Simulation summary

HSE06 run on tetragonal CuAuNi2 (110) surface (P4mm), 3.8 Å film (remark: doubtful) finished: net moment = 0.49 μB/atom